First-principles data

| Compound | Symmetry | Method | Remark | Total-energy difference E − E_Pmc21 [meV atom⁻¹] |
|---|---|---|---|---|
| BaRuN3 | No. 12 | TPSS | doubtful: it includes the strain energy of another functional's geometry | 8.210 |